Simulation summary

We ran DFT (PBEsol) on Cr4V9 (R-3m) and found that its electronic density of states near the Fermi level (within about 0.4 eV) is 1.080 states/eV per atom.

We ran DFT (PBEsol) on Ga4FeMn3Co8 (Pm-3m) and found that its electronic density of states near the Fermi level (within about 0.4 eV) is 0.616 states/eV per atom, its spin polarization near EF is 48.65 %, its GH is 94.73 GPa, its VRH-averaged elastic modulus E is 248.4 GPa, its C11 is 277.5 GPa and its C12 is 190.4 GPa.

When TaSeS (Pm) is calculated with BEEF-vdW, the electronic density of states near the Fermi level (within about 0.4 eV) is 0.524 states/eV per atom.

When MnWCr4 (Pmma) is calculated with TM, the electronic density of states near the Fermi level (within about 0.4 eV) is 0.947 states/eV per atom, the spin polarization near EF is -8.04 % and the highest spin magnetic moment among all atomic sites is 2.855 Bohr magnetons.